Computed values

1. Pb3STe2 (Cmcm): PET-OMat-S (machine-learned potential) ΔHf -0.42 eV per atom